{"compound": "LaCoSi", "space_group": "P213", "method": "r²SCAN", "bulk modulus [GPa]": 97}